r2SCAN+rVV10, calibrated run on BaCu2SnSe4 (space group Ama2) finished: ¹¹⁹Sn isomer shift = 1.80 mm/s
r2SCAN+rVV10, calibrated run on orthorhombic SnCu5Pt6 (space group Immm) finished: ¹¹⁹Sn isomer shift = 1.20 mm/s